Computed values

rhombohedral Ag6RhF8 (space group R-3m) was studied in r²SCAN, where its ρλ figure of merit along the worst transport axis equals 68.5 ×10⁻¹⁶ Ω m². orthorhombic La3IrSe2 (space group Fddd) was studied in r2SCAN+rVV10, where its ρλ figure of merit along the worst transport axis equals 129 ×10⁻¹⁶ Ω m². Within r²SCAN, hexagonal Sr2Co12P7 (space group P-6) is found to have a ρλ figure of merit along the worst transport axis of 97.6 ×10⁻¹⁶ Ω m² and a spin polarization of the current of 42 %. orthorhombic BaAu3Al (space group Immm) was studied in r²SCAN, where its ρλ figure of merit along the worst transport axis equals 27.6 ×10⁻¹⁶ Ω m². Within r²SCAN, TbNi2Ge2 (space group I4/mmm) is found to have a ρλ figure of merit along the worst transport axis of 12.5 ×10⁻¹⁶ Ω m². Within r²SCAN, tetragonal Ti3NiGa2 (space group P4/mmm) is found to have a ρλ figure of merit along the worst transport axis of 32.2 ×10⁻¹⁶ Ω m². orthorhombic NiAu5Zn6 (space group Immm) was studied in r²SCAN, where its ρλ figure of merit along the worst transport axis equals 10.5 ×10⁻¹⁶ Ω m². Within r²SCAN, tetragonal NiPd4Al5 (space group P4/mmm) is found to have a ρλ figure of merit along the worst transport axis of 9.97 ×10⁻¹⁶ Ω m². tetragonal Pd2AgGa2 (space group P4/mbm) was studied in r²SCAN, where its ρλ figure of merit along the worst transport axis equals 15.4 ×10⁻¹⁶ Ω m². rhombohedral Mg2PdZn3 (space group R-3m) was studied in r²SCAN, where its ρλ figure of merit along the worst transport axis equals 15.4 ×10⁻¹⁶ Ω m². hexagonal Y6Ga2Al (space group P-62m) was studied in r²SCAN, where its ρλ figure of merit along the worst transport axis equals 53.8 ×10⁻¹⁶ Ω m² and its spin polarization of the current equals 41 %. Within r²SCAN, tetragonal Y5RuAg4 (space group P4/mmm) is found to have a ρλ figure of merit along the worst transport axis of 17.1 ×10⁻¹⁶ Ω m². monoclinic Ca4Ni2RuC5 (space group C2/m) was studied in r²SCAN, where its ρλ figure of merit along the worst transport axis equals 381 ×10⁻¹⁶ Ω m² and its spin polarization of the current equals -11 %. tetragonal RhIrGaAl (space group P4mm) was studied in r²SCAN, where its ρλ figure of merit along the worst transport axis equals 21.0 ×10⁻¹⁶ Ω m². Within r²SCAN, tetragonal Rh2MnIn (space group P4/mmm) is found to have a ρλ figure of merit along the worst transport axis of 21.4 ×10⁻¹⁶ Ω m² and a spin polarization of the current of 8 %. ikunolite (Bi4S3) was studied in r2SCAN+rVV10, where its ρλ figure of merit along the worst transport axis equals 306 ×10⁻¹⁶ Ω m². monoclinic Mg6AgGa3 (space group P2_1/m) was studied in r²SCAN, where its ρλ figure of merit along the worst transport axis equals 21.3 ×10⁻¹⁶ Ω m². Within r²SCAN, Ca13Al14 (space group C2/m) is found to have a ρλ figure of merit along the worst transport axis of 71.2 ×10⁻¹⁶ Ω m². monoclinic Y2PdSn2 (space group C2/m) was studied in r²SCAN, where its ρλ figure of merit along the worst transport axis equals 34.0 ×10⁻¹⁶ Ω m² and its spin polarization of the current equals 13 %. Within r²SCAN, orthorhombic PrCrB4 (space group Pbam) is found to have a ρλ figure of merit along the worst transport axis of 183 ×10⁻¹⁶ Ω m². orthorhombic YRhB4 (space group Pbam) was studied in r²SCAN, where its ρλ figure of merit along the worst transport axis equals 36.1 ×10⁻¹⁶ Ω m². Within r²SCAN, orthorhombic ordered BaGe0.5Si0.5 (space group Amm2) is found to have a ρλ figure of merit along the worst transport axis of 113 ×10⁻¹⁶ Ω m². Within r²SCAN, hexagonal Nb2V3Rh (space group P6_3/mmc) is found to have a ρλ figure of merit along the worst transport axis of 20.9 ×10⁻¹⁶ Ω m². CaMg11Zn (space group C2/m) was studied in r²SCAN, where its ρλ figure of merit along the worst transport axis equals 18.0 ×10⁻¹⁶ Ω m².